Within SevenNet-0 (machine-learned potential), MnP-type nickel monosilicide (+0.5% [010] uniaxial strain) is found to have a strain energy per atom of 0.025 meV atom⁻¹ and an applied uniaxial stress (σ > 0 for tension) of 0.130 GPa. Within PET-OMAD-S (machine-learned potential), anatase titanium(IV) oxide (I41/amd) (+2% [001] uniaxial strain, lateral dimensions fixed) is found to have a strain energy per atom of 2.679 meV atom⁻¹ and an applied uniaxial stress (σ > 0 for tension) of 3.778 GPa. ScZnInO4 (R3m) (-2.4% [11-20] uniaxial strain, lateral dimensions fixed) was studied in SevenNet-l3i5+D3(BJ) (machine-learned potential), where its strain energy per atom equals 5.427 meV atom⁻¹ and its applied uniaxial stress (σ > 0 for tension) equals -5.742 GPa. MgCdSn2O6 (Pmn21) (+1.5% biaxial strain in the (001) plane, other dimensions held) was studied in MACE-MPA-0 (machine-learned potential), where its strain energy per atom equals 5.944 meV atom⁻¹ and its average in-plane stress (σxx + σyy)/2 (tensile > 0) equals 5.085 GPa. Within GFN1-xTB (tight binding), indium monophosphide (ε_biax = +0.5% in the (001) plane) is found to have a strain energy per atom of 0.316 meV atom⁻¹ and an average in-plane stress (σxx + σyy)/2 (tensile > 0) of 0.381 GPa. Ta2NbN3 (R32) (+1.6% biaxial strain in the (10-10) plane) was studied in GGA-PBEsol, where its strain energy per atom equals 12.94 meV atom⁻¹ and its average in-plane stress (σxx + σyy)/2 (tensile > 0) equals 11.98 GPa. Within r2SCAN+D3(BJ)-ATM, mercury monoxide (P3221) (+1.5% [1-100] uniaxial strain) is found to have a strain energy per atom of 0.443 meV atom⁻¹ and an applied uniaxial stress (σ > 0 for tension) of 0.580 GPa. Within GFN1-xTB (tight binding), Ga2AlP3 (I-4m2) (ε_biax = -1.6% in the (001) plane) is found to have a strain energy per atom of 3.854 meV atom⁻¹ and an average in-plane stress (σxx + σyy)/2 (tensile > 0) of -1.788 GPa.